Simulation summary

Calculations on Cu1 Mg2 Pt1 [Cmmm] (lattice parameters set to Mg2PtPd values) with TM yield an electronic DOS in a window of about ±0.2 eV centered on the Fermi energy of 0.336 states/eV per atom.

With DFT-LDA, we obtain for Cu3 Ti1 [P4/mmm] an electronic DOS in a window of about ±0.2 eV centered on the Fermi energy of 0.735 states/eV per atom and an average Fermi velocity of 4.085 10⁵ m/s.